Computed values

At the LAK on r2SCAN geometries level, an O atom (bonded to 1 In, 1 Ga and 1 Zn; 2.79 Å from the defect) at interstitial H (charge -1; as a hydroxyl; nearest metals Ga at 2.4 Å, In at 2.6 Å, In at 2.6 Å, In at 2.6 Å and In at 2.9 Å) in a-In–Ga–Zn–O with cation ratio In:Ga:Zn = 2:2:1 (remark: such values missed their lab check; a learned potential made the glass; it may ionize in a larger cell; metals trap two of the electrons, and in HSE06 such forms are almost never as stable as charge +1) shows a ¹⁷O QCC (C_Q) of 5.23 MHz.